First-principles data

r2SCAN+rVV10 gives a surface Hf atom (bonded to 6 O, and to N of the adsorbate; 1.2 Å below the adsorbate-free surface's top heavy atom) beside reacted SiMe2(NMe2)2 (split into C4H12NSi (on Hf and O) and C2H6N (on Hf)) on pristine monoclinic HfO₂(-111) (adsorbed at an areal density of 0.76/nm²) (remark: other products may be lower) a shortest bond length Hf-O of 2.08 Å, a longest bond length Hf-O of 2.40 Å and a bond length Hf-N (to the adsorbate) of 2.10 Å. r2SCAN+rVV10 predicts that a Hf atom (in C10H12HfLaO3; bonded to 3 O, and to 2 O of the surface) of the adsorbed product of the step Hf-O-H* + LaCp3 → Hf-O-La(C5H5)2* + CpH (earlier: HfCl4 binds at O-H and loses Cl as HCl, then H2O replaces the grafted group's Cl with OH, releasing HCl (three times)) on OH-terminated α-cristobalite SiO₂(101) bearing 4.9 single Si–OH groups per square nanometer (adsorbed at an areal density of 0.61/nm²) (remark: the product may have lower forms) has a shortest bond length Hf-O of 1.94 Å, a longest bond length Hf-O of 2.04 Å, a shortest bond length Hf-O (to the surface) of 1.94 Å, a longest bond length Hf-O (to the surface) of 2.29 Å and a height above the adsorbate-free surface's top heavy atom of 1.1 Å.